Calculated properties

## Ba5SrTa2N6 in No. 38
PET-MAD-S 1.6+D3(BJ) (machine-learned potential) results
remark: doubtful: the cell and its end members may not have kept one structure
mixing enthalpy with respect to Cmcm Sr3TaN3 and Cmcm Ba3TaN3: 17.31 meV/atom